Q: What does r2SCAN+rVV10//rev-vdW-DF2 give for the reaction Ru(CH2CHCHCH2)(PhEt)* → Ru(CH2CHCHCH2)* + PhEt* on Ru(10-15) precovered with 5.9 O per nm² (1.69 nm² cell, PhEt: ethylbenzene) (remark: the same calculation in rev-vdW-DF2 missed its lab check on clean surfaces' barriers; the layer rearranges into a higher form than its reference, and a lower one may exist; the search may have missed a lower arrangement of the layer; a lower path, on which other bonds change too, may exist; only an estimate, as no saddle converged)?
A: The reaction barrier measured from the adsorbed reactant is 0.58 eV and the apparent activation barrier, referenced to the gas-phase reactant is -2.73 eV.

Q: What does rev-vdW-DF2 give for the reaction Al(CH3)2(Cp)* → Al(CH3)(Cp)* + CH3* on Al/Cu-terminated θ-CuAl2(101) (remark: this method missed its lab check)?
A: The reaction barrier measured from the adsorbed reactant is 0.19 eV and the apparent activation barrier, referenced to the gas-phase reactant is -1.04 eV.

Task: estimate the rev-vdW-DF2 result for the reaction Si2H6* → SiH3SiH2* + H* on Ni-terminated δ-Ni2Si(100) (axes b < a < c) precovered with 13.4 Si per nm² (1.05 nm² cell) (remark: this method missed its lab check on clean surfaces' barriers; the surface itself rearranges).
Answer: reaction barrier measured from the adsorbed reactant 0.49 eV, Ea of the reverse step, with the products adsorbed apart as the reference 1.88 eV and apparent activation barrier, referenced to the gas-phase reactant 0.04 eV

Task: estimate the optB88-vdW//rev-vdW-DF2 result for SiHCl₃* dissociation to SiHCl₂* + Cl* on the (101̄2) face of Si-terminated TaSi₂ carrying 7.9 CH₃ per nm² (1.53 nm² surface supercell) (remark: the same calculation in rev-vdW-DF2 missed its lab check on clean surfaces' barriers; the surface itself rearranges; the layer has a lower arrangement that the search missed; the barrier may be too high, as the path starts above the reactants' lowest state; the layer rearranges into a higher form than its reference, and a lower one may exist; the barrier may be too low, as DFT didn't follow the whole path).
Answer: reaction barrier measured from the adsorbed reactant 1.81 eV

Q: What does r2SCAN+rVV10//rev-vdW-DF2 give for the H-transfer step from adsorbed CH₂CH(CH₂)O to the Rh(100) surface, CH₂CH(CH₂)O* → CH₂CH(CH)O* + H* (remark: the same calculation in rev-vdW-DF2 missed its lab check)?
A: The reaction barrier measured from the adsorbed reactant is 0.64 eV.

Q: What does rev-vdW-DF2 give for decomposition of adsorbed Hf(NH₂)I to adsorbed HfI and adsorbed NH₂ on Hf/N-terminated HfN(100) (remark: this method missed its lab check)?
A: The reaction barrier measured from the adsorbed reactant is 1.56 eV.

Q: What does r2SCAN+rVV10//rev-vdW-DF2 give for the reaction Ir(EtCp)(CO)2* → Ir(CO)2* + (EtCp)* on Ir(111) precovered with 7.4 O per nm² (1.61 nm² surface supercell) (remark: the same calculation in rev-vdW-DF2 missed its lab check on clean surfaces' barriers)?
A: The reaction barrier measured from the adsorbed reactant is 0.43 eV, the apparent activation barrier, referenced to the gas-phase reactant is -2.19 eV and the change in transition-state energy from the clean surface, with both energies relative to the gas is 1.61 eV.

Task: estimate the optB88-vdW//rev-vdW-DF2 result for the reaction Rh(acac)3* → Rh(CH3C(O)CC(CH3)O)(acac)2* + H* on Al/Rh-terminated RhAl(110) (acac: acetylacetonate) (remark: the same calculation in rev-vdW-DF2 missed its lab check; the barrier may be far too high, as the path may not begin at the reactant's lowest pose).
Answer: reaction barrier measured from the adsorbed reactant 1.27 eV and apparent activation barrier, referenced to the gas-phase reactant -0.34 eV

Task: estimate the optB88-vdW//rev-vdW-DF2 result for cleavage of hydrogen from surface-bound CH₂OH, with CHOH and H both staying adsorbed, on NiAl(100) terminated by aluminum (remark: the same calculation in rev-vdW-DF2 missed its lab check).
Answer: reaction barrier measured from the adsorbed reactant 1.51 eV

Q: What does r2SCAN+rVV10//rev-vdW-DF2 give for the reaction cyclo[C(CH2)CCHCHCH]* → cyclo[C(CH2)CCCHCH]* + H* on Al-terminated D023-ZrAl3(110) (remark: the same calculation in rev-vdW-DF2 missed its lab check)?
A: The reaction barrier measured from the adsorbed reactant is 1.25 eV.

Q: What does optB88-vdW//rev-vdW-DF2 give for the reaction EtCpH* → (EtCp)* + H* on Al-terminated Ni2Al3(10-11) (EtCpH: 1-ethylcyclopentadiene) (remark: the same calculation in rev-vdW-DF2 missed its lab check)?
A: The reaction barrier measured from the adsorbed reactant is 0.56 eV and the apparent activation barrier, referenced to the gas-phase reactant is -1.48 eV.

Q: What does optB88-vdW//rev-vdW-DF2 give for the reaction Mo((CH3)3CNH)((CH3)3CN)N* → Mo((CH3)3CN)2N* + H* on Mo/N-terminated β-Mo2N(001) (remark: the same calculation in rev-vdW-DF2 missed its lab check; the program warned about an electronic state; the barrier may be far too high, as the path may not begin at the reactant's lowest pose)?
A: The reaction barrier measured from the adsorbed reactant is 1.29 eV.

Q: What does r2SCAN+rVV10//rev-vdW-DF2 give for the reaction Co(iPr-dad)2* → Co(CH3CH(CH3)NCHCNCH(CH3)CH3)(iPr-dad)* + H* on Co/Si-terminated CoSi(100) precovered with 0.6 iPr-dad per nm² (1.56 nm² cell, iPr-dad: 1,4-diisopropyl-1,4-diazabutadiene) (remark: the same calculation in rev-vdW-DF2 missed its lab check on clean surfaces' barriers; the energy of spin polarization is rev-vdW-DF2's; the slab's lower magnetic state isn't used)?
A: The reaction barrier measured from the adsorbed reactant is 0.55 eV and the change in transition-state energy from the clean surface, with both energies relative to the gas is 0.23 eV.

Q: What does optB88-vdW//rev-vdW-DF2 give for PH₃(ads) → PH₂(ads) + H(ads) on hexagonal MoSi₂(101̄1) (Si termination) (remark: the same calculation in rev-vdW-DF2 missed its lab check)?
A: The reaction barrier measured from the adsorbed reactant is 0.50 eV and the apparent activation barrier, referenced to the gas-phase reactant is -0.45 eV.

Q: What does RPBE//rev-vdW-DF2 give for the surface reaction AlCl₃(ads) → AlCl₂(ads) + Cl(ads) on Al/Sc-terminated Al₃Sc(111) initially covered with 5.2 I adatoms per nm² (1.16 nm² surface supercell) (remark: the saddle has no imaginary mode on a rigid slab; the layer rearranges into a higher form than its reference, and a lower one may exist)?
A: The reaction barrier measured from the adsorbed reactant is 0.96 eV.

Task: estimate the RPBE//rev-vdW-DF2 result for MoO₂Br₂* → MoOBr₂* + O* on Mo(110) precovered with 3.6 C₂H₅/nm² (1.12 nm² surface supercell) (remark: the layer rearranges into a higher form than its reference, and a lower one may exist).
Answer: reaction barrier measured from the adsorbed reactant 0.01 eV

Task: estimate the rev-vdW-DF2 result for the elementary step COH* → OH* + C* on the Si-terminated HfSi(210) slab (lattice axes b < c < a) (remark: this method missed its lab check).
Answer: reaction barrier measured from the adsorbed reactant 0.65 eV

Task: estimate the optB88-vdW//rev-vdW-DF2 result for the reaction Ni(CH3C(O)CHC(CH2)O)(acac)* → Ni(acac)* + CH3C(O)CHC(CH2)O* on Si-terminated NiSi2(111) (acac: acetylacetonate) (remark: the same calculation in rev-vdW-DF2 missed its lab check; the barrier may be far too high, as the path may not begin at the reactant's lowest pose).
Answer: reaction barrier measured from the adsorbed reactant 0.51 eV

Q: What does r2SCAN+rVV10//rev-vdW-DF2 give for the reaction cyclo[CH(SiI2)CHCHCHCH]* → cyclo[CH(SiI)CHCHCHCH]* + I* on Si/Ti-terminated Ti5Si3(0001) (remark: the same calculation in rev-vdW-DF2 missed its lab check; the surface itself rearranges; run without spin, with rev-vdW-DF2's change with spin added; the program warned about an electronic state)?
A: The reaction barrier measured from the adsorbed reactant is 0.74 eV.

Q: What does rev-vdW-DF2 give for the reaction Ru(C6H6)(chd)* → Ru(chd)* + C6H6* on Al/Ru-terminated RuAl(110) (chd: 1,3-cyclohexadiene) (remark: this method missed its lab check; the path may rise further; only an estimate, as no saddle converged)?
A: The reaction barrier measured from the adsorbed reactant is 1.38 eV and the apparent activation barrier, referenced to the gas-phase reactant is 0.26 eV.

Task: estimate the RPBE//rev-vdW-DF2 result for the reaction CFO* → CO* + F* on Pt(111).
Answer: reaction barrier measured from the adsorbed reactant 0.39 eV

Task: estimate the RPBE//rev-vdW-DF2 result for the reaction SiI2N(CH3)2* → N(CH3)2* + SiI2* on Sc/Si-terminated ScSi(010) (axes c < a < b) (remark: a reactant or product has no intact minimum; further bonds break past the saddle).
Answer: reaction barrier measured from the adsorbed reactant 0.67 eV

Task: estimate the optB88-vdW//rev-vdW-DF2 result for the reaction Ni(CH2CHCH2)(Cp)* → Ni(CH2CHCH2)* + (Cp)* on Ni/Si-terminated NiSi(111) precovered with 7.8 Ni per nm² (1.16 nm² cell) (remark: the same calculation in rev-vdW-DF2 missed its lab check on clean surfaces' barriers; an adsorbed state may be short-lived; only an estimate, as no saddle converged).
Answer: reaction barrier measured from the adsorbed reactant 0.09 eV